Relaxed structures from a DFT study of these cases:
- a Si vacancy with added 3 H near the interface of pseudomorphic Si0.75Ge0.25 on Si(001)
- a Si vacancy near the interface of pseudomorphic Si0.75Ge0.25 on Si(001)

They can include metastable forms and reference structures, such as a clean host or a free molecule. Learned potentials proposed many of the starting structures, and made any amorphous part.

A periodic cell (Ge30H3Si209, charge +1), relaxed in HSE06:
242
Lattice="12.174 0 0 0 12.174 0 0 0 32.9198" pbc="T T T"
Si 7.913 0.598 0.688
Si 11.561 1.855 0.695
Si 3.035 3.031 0.714
Si 6.677 4.287 0.691
Ge 10.341 5.474 0.716
Si 1.827 6.683 0.711
Si 5.466 7.925 0.709
Ge 9.118 9.134 0.716
Ge 0.628 10.306 0.693
Si 4.268 11.564 0.718
Ge 0.014 0.027 2.088
Si 3.661 1.216 2.08
Ge 7.311 2.444 2.083
Si 10.97 3.634 2.107
Si 2.406 4.85 2.061
Si 6.107 6.11 2.055
Si 9.753 7.31 2.122
Si 1.233 8.478 2.11
Si 4.857 9.739 2.088
Si 8.471 10.98 2.088
Ge 4.25 5.498 3.437
Si 7.913 6.712 3.435
Si 1.868 0.611 3.467
Si 5.471 1.797 3.46
Si 9.166 3.03 3.477
Si 0.605 4.277 3.459
Si 11.584 7.894 3.476
Si 3.042 9.137 3.466
Si 6.671 10.355 3.46
Ge 10.307 11.57 3.497
Si 6.094 0.005 4.837
Si 3.615 7.322 4.839
Si 7.3 8.519 4.785
Si 10.98 9.71 4.826
Si 2.473 10.977 4.822
Si 9.726 1.247 4.894
Ge 1.215 2.437 4.868
Ge 4.874 3.627 4.875
Ge 8.539 4.881 4.851
Si 0.011 6.079 4.855
Si 7.893 0.644 6.219
Si 10.391 5.466 6.249
Si 1.829 6.684 6.222
Ge 5.487 7.887 6.201
Ge 9.142 9.08 6.198
Ge 0.627 10.371 6.22
Si 4.268 11.621 6.197
Si 11.541 1.827 6.269
Si 3.036 3.052 6.284
Si 6.714 4.255 6.259
Si 0.01 0.032 7.641
Si 3.666 1.229 7.616
Si 7.313 2.443 7.615
Si 10.969 3.653 7.634
Si 2.438 4.882 7.621
Si 6.09 6.055 7.618
Si 9.732 7.249 7.614
Si 1.218 8.501 7.578
Ge 4.892 9.792 7.595
Ge 8.551 10.979 7.606
Si 1.845 0.635 8.985
Si 5.487 1.86 8.973
Si 9.138 3.031 8.987
Si 0.624 4.27 8.995
Si 4.274 5.449 8.981
Si 7.915 6.649 8.966
Ge 11.565 7.919 8.997
Ge 3.017 9.149 8.995
Si 6.724 10.361 8.995
Si 10.387 11.578 9.019
Si 1.268 2.459 10.35
Si 8.501 4.844 10.34
Ge 6.133 0.036 10.37
Si 9.743 1.216 10.359
Si 4.883 3.653 10.372
Si 0.041 6.08 10.378
Ge 3.674 7.272 10.402
Ge 7.329 8.506 10.365
Si 10.966 9.766 10.405
Si 2.389 10.992 10.369
Ge 11.604 1.798 11.732
Si 3.062 3.066 11.743
Si 6.71 4.257 11.739
Ge 10.333 5.511 11.723
Si 7.967 0.637 11.782
Si 1.825 6.675 11.786
Si 5.518 7.875 11.787
Si 9.149 9.166 11.769
Si 0.621 10.348 11.761
Ge 4.237 11.587 11.755
Si 3.629 1.258 13.13
Si 7.337 2.463 13.123
Si 2.468 4.869 13.14
Si 6.122 6.06 13.14
Si 9.713 7.343 13.125
Si 1.262 8.531 13.111
Si 8.543 10.977 13.142
Ge 10.973 3.662 13.163
Ge 4.897 9.714 13.174
Si 0.026 12.141 13.152
Si 1.847 0.596 14.493
Ge 5.491 1.837 14.518
Si 9.116 3.074 14.532
Si 0.666 4.253 14.508
Si 4.299 5.471 14.504
Si 7.929 6.709 14.521
Ge 11.57 7.953 14.488
Si 3.038 9.111 14.543
Si 6.749 10.374 14.545
Si 10.363 11.567 14.502
Ge 9.729 1.222 15.909
Ge 1.245 2.422 15.916
Si 4.886 3.684 15.918
Si 8.514 4.894 15.902
Ge 0.059 6.087 15.897
Si 3.703 7.286 15.869
Si 7.314 8.521 15.893
Si 10.979 9.785 15.894
Si 2.461 10.973 15.864
Si 6.093 12.16 15.92
Si 0.638 10.406 17.226
Si 7.882 0.606 17.298
Si 11.569 1.826 17.31
Si 3.092 3.053 17.301
Si 6.712 4.275 17.284
Si 10.391 5.429 17.282
Si 1.925 6.681 17.261
Si 5.496 7.928 17.268
Si 9.153 9.202 17.264
Si 4.261 11.561 17.265
Si 9.44 7.212 18.422
Si 1.319 8.563 18.496
Si 3.666 1.209 18.644
Si 6.087 6.097 18.632
Si 4.859 9.741 18.638
Si 0.004 -0.001 18.656
Si 7.297 2.442 18.651
Si 10.961 3.629 18.685
Si 2.461 4.866 18.66
Si 8.5 10.978 18.674
H 0.085 8.135 19.201
Si 1.839 0.588 20.007
Si 5.476 1.826 20.016
Si 9.111 3.054 20.021
Si 0.64 4.203 20.021
Si 4.275 5.476 20.03
Si 3.037 9.123 20.005
Si 6.672 10.354 20.013
Si 10.325 11.624 20.015
Si 7.894 6.707 20.08
H 11.692 6.992 20.527
H 11.095 8.718 20.527
Si 6.075 0.004 21.381
Si 9.717 1.248 21.39
Si 1.228 2.39 21.381
Si 4.865 3.644 21.384
Si 8.514 4.856 21.399
Si 12.171 5.934 21.448
Si 3.633 7.298 21.371
Si 7.274 8.555 21.4
Si 10.853 9.857 21.446
Si 2.424 10.94 21.368
Si 7.897 0.607 22.746
Si 11.558 1.822 22.742
Si 3.037 3.038 22.741
Si 6.68 4.256 22.749
Si 1.814 6.688 22.74
Si 5.45 7.91 22.744
Si 0.594 10.343 22.733
Si 4.245 11.56 22.736
Si 10.323 5.438 22.789
Si 9.079 9.151 22.792
Si 3.64 1.211 24.1
Si 7.292 2.429 24.108
Si 10.939 3.621 24.135
Si 2.424 4.863 24.101
Si 6.073 6.087 24.102
Si 9.726 7.301 24.108
Si 1.194 8.515 24.093
Si 4.852 9.741 24.102
Si 8.485 10.972 24.139
Si 12.159 12.167 24.101
Si 1.812 0.608 25.459
Si 5.463 1.82 25.462
Si 9.111 3.022 25.482
Si 0.6 4.258 25.467
Si 4.248 5.474 25.46
Si 7.9 6.691 25.463
Si 11.551 7.909 25.465
Si 3.023 9.129 25.452
Si 6.663 10.35 25.481
Si 10.336 11.564 25.471
Si 6.064 0.001 26.834
Si 9.727 1.206 26.841
Si 1.209 2.433 26.824
Si 4.858 3.648 26.819
Si 8.507 4.862 26.824
Si 12.163 6.084 26.824
Si 3.638 7.304 26.812
Si 7.293 8.518 26.822
Si 10.945 9.736 26.825
Si 2.421 10.956 26.816
Si 7.895 0.599 28.189
Si 11.559 1.827 28.187
Si 3.036 3.042 28.181
Si 6.681 4.253 28.181
Si 10.335 5.471 28.18
Si 1.818 6.697 28.177
Si 5.465 7.906 28.172
Si 9.119 9.128 28.182
Si 0.601 10.347 28.178
Si 4.24 11.565 28.186
Si -0.001 -0.001 29.538
Si 3.641 1.22 29.546
Si 7.29 2.429 29.544
Si 10.949 3.652 29.548
Si 2.429 4.872 29.535
Si 6.069 6.081 29.535
Si 9.726 7.298 29.534
Si 1.214 8.523 29.537
Si 4.863 9.732 29.53
Si 8.512 10.953 29.546
Si 1.82 0.609 30.904
Si 5.467 1.824 30.91
Si 9.118 3.037 30.899
Si 0.61 4.264 30.897
Si 4.249 5.478 30.905
Si 7.894 6.694 30.887
Si 11.557 7.906 30.882
Si 3.047 9.123 30.895
Si 6.682 10.345 30.896
Si 10.345 11.571 30.892
Si 8.49 4.866 32.241
Si 0.016 6.098 32.249
Si 7.269 8.512 32.246
Si 10.95 9.734 32.224
Si 2.472 10.959 32.245
Si 9.739 1.217 32.263
Si 1.216 2.438 32.26
Si 4.852 3.652 32.268
Si 3.646 7.303 32.271
Si 6.082 12.169 32.263

A periodic cell (Ge30H3Si209, net moment 1 μB), relaxed in HSE06:
242
Lattice="12.174 0 0 0 12.174 0 0 0 32.9198" pbc="T T T"
Si 7.912 0.598 0.687
Si 11.56 1.855 0.694
Si 3.034 3.03 0.712
Si 6.676 4.287 0.689
Ge 10.34 5.474 0.715
Si 1.827 6.683 0.709
Si 5.465 7.925 0.708
Ge 9.117 9.134 0.714
Ge 0.627 10.306 0.692
Si 4.267 11.564 0.717
Ge 0.012 0.026 2.087
Si 3.659 1.215 2.08
Ge 7.309 2.444 2.082
Si 10.968 3.633 2.106
Si 2.404 4.849 2.06
Si 6.105 6.109 2.054
Si 9.751 7.31 2.121
Si 1.231 8.477 2.109
Si 4.856 9.738 2.088
Si 8.47 10.979 2.088
Ge 4.248 5.497 3.437
Si 7.911 6.711 3.435
Si 1.866 0.61 3.467
Si 5.469 1.796 3.46
Si 9.164 3.03 3.477
Si 0.603 4.276 3.459
Si 11.582 7.893 3.476
Si 3.04 9.136 3.466
Si 6.669 10.354 3.46
Ge 10.305 11.569 3.497
Si 6.09 0.004 4.838
Si 3.612 7.32 4.839
Si 7.297 8.518 4.786
Si 10.977 9.709 4.827
Si 2.47 10.975 4.823
Si 9.721 1.246 4.894
Ge 1.211 2.435 4.869
Ge 4.87 3.626 4.876
Ge 8.535 4.88 4.852
Si 0.007 6.078 4.856
Si 7.889 0.643 6.221
Si 1.825 6.683 6.223
Ge 5.482 7.885 6.202
Ge 9.138 9.079 6.2
Ge 0.624 10.369 6.222
Si 4.264 11.619 6.198
Si 11.536 1.827 6.27
Si 3.032 3.051 6.285
Si 6.71 4.253 6.261
Si 10.387 5.465 6.25
Si 0.004 0.031 7.642
Si 3.661 1.227 7.617
Si 7.308 2.442 7.617
Si 10.964 3.652 7.636
Si 2.433 4.88 7.622
Si 6.085 6.054 7.621
Si 9.727 7.247 7.617
Si 1.213 8.499 7.581
Ge 4.886 9.788 7.596
Ge 8.546 10.977 7.61
Si 1.838 0.634 8.985
Si 5.482 1.858 8.976
Si 9.132 3.03 8.991
Si 0.619 4.269 8.998
Si 4.268 5.448 8.983
Si 7.91 6.647 8.97
Ge 11.56 7.917 9.002
Ge 3.011 9.146 8.999
Si 6.717 10.357 8.997
Si 10.382 11.576 9.022
Si 8.496 4.843 10.346
Ge 6.124 0.03 10.37
Si 9.737 1.214 10.362
Si 1.261 2.457 10.353
Si 4.877 3.651 10.374
Si 0.034 6.077 10.383
Ge 3.668 7.269 10.407
Ge 7.324 8.504 10.371
Si 10.96 9.764 10.41
Si 2.38 10.991 10.369
Ge 11.597 1.798 11.738
Si 3.055 3.065 11.746
Si 6.701 4.256 11.743
Ge 10.326 5.51 11.731
Si 7.958 0.63 11.781
Si 1.817 6.675 11.791
Si 5.511 7.873 11.792
Si 9.144 9.163 11.776
Si 0.615 10.345 11.766
Ge 4.226 11.585 11.755
Si 3.623 1.256 13.133
Si 7.329 2.454 13.119
Si 2.459 4.867 13.145
Si 6.12 6.06 13.149
Si 9.705 7.34 13.137
Si 1.251 8.528 13.12
Si 8.535 10.974 13.147
Ge 10.963 3.659 13.171
Ge 4.887 9.716 13.173
Si 0.017 12.137 13.158
Si 1.841 0.592 14.496
Ge 5.485 1.835 14.522
Si 9.097 3.072 14.531
Si 0.656 4.259 14.517
Si 4.29 5.471 14.506
Si 7.921 6.706 14.532
Ge 11.564 7.95 14.504
Si 3.032 9.108 14.546
Si 6.737 10.364 14.543
Si 10.358 11.558 14.51
Ge 9.723 1.221 15.906
Ge 1.238 2.421 15.916
Si 4.885 3.686 15.921
Si 8.525 4.886 15.905
Ge 0.033 6.076 15.92
Si 3.701 7.286 15.877
Si 7.326 8.535 15.899
Si 10.958 9.778 15.914
Si 2.455 10.969 15.869
Si 6.093 12.156 15.918
Si 0.633 10.399 17.227
Si 7.882 0.601 17.302
Si 11.561 1.829 17.312
Si 3.086 3.054 17.299
Si 6.709 4.283 17.282
Si 10.344 5.462 17.293
Si 1.914 6.682 17.259
Si 5.503 7.921 17.266
Si 9.143 9.149 17.277
Si 4.261 11.558 17.266
Si 1.331 8.566 18.508
Si 3.666 1.21 18.641
Si 7.296 2.445 18.645
Si 6.089 6.098 18.65
Si 9.656 7.281 18.581
Si 4.875 9.738 18.636
Si 10.949 3.648 18.666
Si 2.447 4.865 18.661
Si 8.515 10.96 18.655
Si 0.003 12.173 18.652
H 0.109 8.145 19.232
Si 1.839 0.59 20.003
Si 5.479 1.826 20.012
Si 9.112 3.062 20.016
Si 0.625 4.206 20.012
Si 4.267 5.474 20.015
Si 7.91 6.712 20.024
Si 3.053 9.127 20.003
Si 6.69 10.35 20.009
Si 10.325 11.619 20.01
H 11.138 8.724 20.546
H 11.721 7.014 20.551
Si 6.082 0 21.372
Si 9.719 1.25 21.378
Si 1.226 2.396 21.373
Si 4.866 3.648 21.375
Si 8.509 4.879 21.379
Si 3.641 7.296 21.367
Si 7.289 8.533 21.381
Si 2.432 10.943 21.366
Si 0.011 5.939 21.453
Si 10.871 9.864 21.451
Si 7.902 0.608 22.739
Si 11.559 1.823 22.736
Si 3.039 3.039 22.735
Si 6.687 4.26 22.737
Si 1.826 6.686 22.743
Si 5.462 7.912 22.733
Si 0.603 10.353 22.738
Si 4.252 11.563 22.73
Si 10.322 5.44 22.775
Si 9.083 9.15 22.778
Si 12.166 0.001 24.102
Si 3.644 1.214 24.095
Si 7.294 2.433 24.098
Si 10.941 3.626 24.125
Si 2.433 4.863 24.102
Si 6.077 6.087 24.094
Si 9.731 7.303 24.098
Si 1.201 8.517 24.091
Si 4.857 9.739 24.094
Si 8.49 10.97 24.129
Si 3.029 9.13 25.449
Si 1.817 0.613 25.458
Si 5.468 1.822 25.456
Si 9.114 3.024 25.473
Si 0.602 4.259 25.461
Si 4.256 5.473 25.459
Si 7.904 6.692 25.455
Si 11.554 7.91 25.459
Si 6.668 10.35 25.473
Si 10.338 11.565 25.464
Si 6.067 0.002 26.827
Si 9.729 1.208 26.835
Si 1.212 2.437 26.822
Si 4.863 3.648 26.816
Si 8.51 4.863 26.817
Si 12.165 6.085 26.819
Si 3.642 7.304 26.808
Si 7.296 8.518 26.816
Si 10.948 9.737 26.819
Si 2.425 10.957 26.812
Si 7.897 0.601 28.184
Si 11.56 1.828 28.183
Si 3.04 3.044 28.179
Si 6.686 4.254 28.178
Si 10.337 5.471 28.175
Si 1.82 6.698 28.173
Si 5.469 7.907 28.169
Si 9.121 9.129 28.177
Si 0.603 10.348 28.173
Si 4.243 11.566 28.183
Si 0 0 29.534
Si 3.643 1.221 29.543
Si 7.293 2.429 29.541
Si 10.95 3.653 29.544
Si 2.431 4.874 29.533
Si 6.071 6.082 29.532
Si 9.727 7.298 29.529
Si 1.215 8.524 29.533
Si 4.865 9.733 29.527
Si 8.513 10.953 29.541
Si 1.821 0.609 30.901
Si 5.468 1.825 30.907
Si 9.119 3.037 30.897
Si 0.611 4.265 30.895
Si 4.25 5.479 30.902
Si 7.896 6.694 30.885
Si 11.558 7.906 30.879
Si 3.048 9.123 30.892
Si 6.683 10.345 30.893
Si 10.346 11.572 30.889
Si 8.49 4.866 32.239
Si 0.016 6.098 32.247
Si 7.269 8.512 32.244
Si 10.95 9.734 32.221
Si 2.472 10.959 32.242
Si 9.74 1.217 32.261
Si 1.215 2.438 32.257
Si 4.852 3.653 32.266
Si 3.646 7.304 32.269
Si 6.082 12.169 32.261

A periodic cell (Ge30H3Si209, charge -1), relaxed in HSE06:
242
Lattice="12.174 0 0 0 12.174 0 0 0 32.9198" pbc="T T T"
Si 7.916 0.598 0.686
Si 11.565 1.854 0.693
Si 3.038 3.03 0.711
Si 6.68 4.287 0.689
Ge 10.345 5.474 0.714
Si 1.831 6.682 0.708
Si 5.47 7.926 0.707
Ge 9.122 9.134 0.713
Ge 0.631 10.305 0.69
Si 4.272 11.564 0.715
Ge 0.015 0.024 2.087
Si 3.661 1.214 2.08
Ge 7.311 2.443 2.082
Si 10.97 3.631 2.106
Si 2.406 4.848 2.06
Si 6.108 6.109 2.054
Si 9.753 7.308 2.121
Si 1.233 8.476 2.109
Si 4.858 9.737 2.088
Si 8.472 10.979 2.088
Ge 4.249 5.495 3.438
Si 7.912 6.71 3.436
Si 1.867 0.609 3.467
Si 5.47 1.795 3.461
Si 9.165 3.028 3.478
Si 0.604 4.274 3.46
Si 11.583 7.892 3.477
Si 3.041 9.134 3.466
Si 6.671 10.353 3.461
Ge 10.306 11.568 3.498
Si 6.089 0.002 4.84
Si 3.611 7.318 4.841
Si 7.296 8.516 4.788
Si 10.976 9.707 4.829
Si 2.469 10.973 4.824
Si 9.72 1.244 4.896
Ge 1.211 2.433 4.87
Ge 4.87 3.624 4.879
Ge 8.534 4.878 4.855
Si 0.006 6.076 4.857
Si 7.887 0.64 6.224
Si 1.823 6.68 6.226
Ge 5.481 7.882 6.204
Ge 9.136 9.077 6.204
Ge 0.622 10.367 6.224
Si 4.262 11.616 6.201
Si 11.534 1.824 6.273
Si 3.03 3.048 6.288
Si 6.709 4.251 6.266
Si 10.386 5.463 6.254
Si -0.001 0.028 7.645
Si 3.657 1.223 7.621
Si 7.305 2.438 7.622
Si 10.961 3.649 7.641
Si 2.429 4.877 7.625
Si 6.081 6.051 7.626
Si 9.723 7.245 7.622
Si 1.208 8.495 7.584
Ge 4.881 9.784 7.6
Ge 8.541 10.975 7.615
Si 1.833 0.631 8.989
Si 5.478 1.852 8.98
Si 9.128 3.027 8.996
Si 0.615 4.266 9.004
Si 4.263 5.444 8.987
Si 7.905 6.644 8.976
Ge 11.555 7.914 9.007
Ge 3.004 9.142 9.004
Si 6.712 10.351 9.001
Si 10.378 11.574 9.028
Ge 6.115 0.022 10.377
Si 9.734 1.212 10.37
Si 1.256 2.453 10.36
Si 4.869 3.646 10.378
Si 8.489 4.838 10.352
Si 0.027 6.074 10.39
Ge 3.657 7.264 10.412
Ge 7.315 8.5 10.38
Si 10.953 9.761 10.417
Si 2.37 10.988 10.374
Ge 11.593 1.796 11.75
Si 6.691 4.251 11.747
Ge 10.319 5.507 11.739
Si 7.953 0.619 11.785
Si 3.048 3.06 11.755
Si 1.807 6.673 11.8
Si 5.498 7.87 11.798
Si 9.137 9.158 11.784
Si 0.607 10.34 11.775
Ge 4.214 11.579 11.761
Si 3.609 1.248 13.142
Si 7.317 2.442 13.117
Si 9.698 7.337 13.147
Si 1.237 8.523 13.134
Ge 10.961 3.66 13.184
Si 2.451 4.863 13.152
Si 6.098 6.053 13.152
Ge 4.863 9.71 13.182
Si 8.533 10.969 13.159
Si 0.013 12.133 13.168
Si 1.836 0.573 14.515
Ge 5.474 1.828 14.527
Si 9.085 3.055 14.524
Si 0.653 4.268 14.534
Si 4.27 5.48 14.521
Si 7.901 6.7 14.525
Ge 11.552 7.942 14.523
Si 6.718 10.362 14.538
Si 10.361 11.543 14.527
Si 3.014 9.102 14.567
Ge 9.721 1.214 15.912
Ge 1.231 2.416 15.917
Si 4.866 3.681 15.919
Si 8.499 4.865 15.884
Si 3.644 7.277 15.91
Si 7.289 8.531 15.886
Si 10.971 9.774 15.944
Si 2.414 10.945 15.905
Si 6.078 12.148 15.926
Ge 0.044 6.083 15.952
Si 9.106 9.143 17.239
Si 7.878 0.59 17.305
Si 11.563 1.816 17.32
Si 3.072 3.06 17.305
Si 6.689 4.275 17.276
Si 10.312 5.434 17.252
Si 5.469 7.923 17.262
Si 0.649 10.291 17.314
Si 4.246 11.544 17.271
Si 1.859 6.778 17.352
Si 9.617 7.261 18.535
Si 3.66 1.208 18.638
Si 7.292 2.441 18.64
Si 2.428 4.888 18.644
Si 6.057 6.093 18.64
Si 0.016 12.144 18.638
Si 10.945 3.649 18.658
Si 4.861 9.733 18.654
Si 8.525 10.947 18.653
Si 1.065 8.477 18.758
H 10.831 7.65 19.286
Si 2.995 9.107 19.938
Si 1.837 0.581 20.004
Si 5.476 1.823 20.008
Si 9.113 3.057 20.009
Si 0.623 4.218 20.006
Si 4.245 5.475 20.012
Si 7.876 6.7 20
Si 6.695 10.349 19.998
Si 10.344 11.608 20.003
H 11.955 7.106 20.567
H 11.379 8.787 20.563
Si 3.643 7.322 21.347
Si 2.45 10.922 21.346
Si 9.727 1.242 21.367
Si 1.229 2.401 21.361
Si 4.869 3.651 21.367
Si 8.513 4.883 21.364
Si 7.299 8.531 21.368
Si 6.09 12.171 21.366
Si 0.055 5.959 21.459
Si 10.921 9.872 21.459
Si 7.912 0.608 22.73
Si 11.567 1.825 22.727
Si 3.045 3.039 22.728
Si 6.695 4.261 22.728
Si 10.338 5.46 22.748
Si 5.469 7.913 22.717
Si 4.258 11.559 22.717
Si 1.863 6.679 22.757
Si 9.109 9.143 22.751
Si 0.63 10.379 22.752
Si 0.011 0.016 24.11
Si 3.655 1.212 24.084
Si 7.305 2.433 24.09
Si 10.95 3.639 24.104
Si 2.458 4.859 24.11
Si 6.087 6.09 24.084
Si 9.742 7.306 24.09
Si 1.216 8.521 24.086
Si 4.869 9.739 24.084
Si 8.507 10.963 24.109
Si 5.478 1.823 25.448
Si 7.915 6.693 25.447
Si 3.042 9.132 25.445
Si 1.834 0.624 25.462
Si 9.128 3.03 25.46
Si 0.612 4.262 25.452
Si 4.277 5.471 25.462
Si 11.567 7.914 25.451
Si 6.683 10.35 25.46
Si 10.349 11.567 25.455
Si 6.079 0.001 26.817
Si 9.738 1.211 26.824
Si 1.223 2.445 26.822
Si 4.879 3.646 26.817
Si 8.521 4.864 26.81
Si 0.001 6.087 26.812
Si 3.654 7.306 26.805
Si 7.306 8.519 26.808
Si 10.957 9.739 26.812
Si 2.437 10.959 26.808
Si 7.907 0.603 28.177
Si 11.569 1.829 28.177
Si 3.051 3.05 28.177
Si 6.7 4.253 28.177
Si 10.347 5.473 28.169
Si 1.83 6.699 28.167
Si 5.48 7.909 28.165
Si 9.13 9.13 28.171
Si 0.612 10.349 28.168
Si 4.255 11.567 28.177
Si 0.007 0 29.53
Si 3.652 1.222 29.538
Si 7.302 2.428 29.539
Si 10.957 3.653 29.54
Si 2.44 4.877 29.531
Si 6.08 6.082 29.529
Si 9.735 7.299 29.525
Si 1.223 8.525 29.528
Si 4.874 9.734 29.523
Si 8.521 10.955 29.535
Si 1.828 0.609 30.896
Si 5.475 1.826 30.905
Si 9.127 3.037 30.895
Si 0.618 4.265 30.891
Si 4.258 5.481 30.901
Si 7.904 6.695 30.883
Si 11.565 7.906 30.875
Si 3.055 9.124 30.889
Si 6.691 10.347 30.89
Si 10.353 11.572 30.885
Si 8.495 4.865 32.237
Si 0.021 6.097 32.244
Si 7.275 8.512 32.242
Si 10.955 9.733 32.218
Si 2.477 10.959 32.24
Si 9.745 1.216 32.26
Si 1.22 2.438 32.255
Si 4.857 3.653 32.265
Si 3.651 7.304 32.268
Si 6.088 12.169 32.259
